Simulation summary

Calculations on the complex formed by W at the Hf position and an O vacancy defect (W_Hf–Vac_O) in ordered Hf0.5Zr0.5O2 [Pc, no. 7] (polar orthorhombic phase, Hf and Zr in alternate (001) planes, charge -1, spin 1/2, on the O site with 1 Hf and 2 Zr at a mean 2.11 Å, about C1 symmetry, nucleus: W with 5 O at 2.02 to 2.28 Å and 1 Zr at 2.81 Å, part of the defect and with the most spin) with PBEsol on HSE06 geometries (remark: transition-metal guests' couplings missed their lab check; this charge is never the stable one; the ground state is unsure; much of the isotropic part may be the PAW potential's error; the PAW potential made test molecules' isotropic parts too large; the orbital term is left out, and may be large; the isotropic part lacks core polarization) yield an isotropic component of the ¹⁸³W hyperfine interaction of -70.9 MHz.